crystal & space group & functional & calculated minimum direct band gap [eV] \\
\hline
orthorhombic WIrNiO$_{6}$ & Cmm2, orthorhombic & DFT-r2SCAN & 0.36 \\